DFT results

baddeleyite-type hafnium(IV) oxide, C_O-La_Hf pair, charge -2, spin 1/2, on the O site with 4 Hf at a mean 2.20 Å, about C1 symmetry, nucleus: O with 4 Hf at 2.09 to 2.34 Å, 2.65 Å from the atom with the most spin by r2SCAN on HSE06 geometries (remark: in a test radical the isotropic part was over 25% off the all-electron value) -> isotropic ¹⁷O hyperfine coupling a -21.1 MHz, axial ¹⁷O hyperfine coupling b (A∥ = a + 2b) -5.01 MHz